DFT results

At the r2SCAN level, CrGaB2O6 (space group R-3) (spins up-up-down) shows a magnetic moment of 0.10 μB/atom.